| Formula | Space group | Method | Remark | Alloy formation enthalpy from the Pm parent compounds AgIn and AuIn [meV/atom] |
|---|---|---|---|---|
| Ag2Au3In5 | Pm | DFT (LDA) | doubtful: the cell and its end members may not have kept one structure | -17.23 |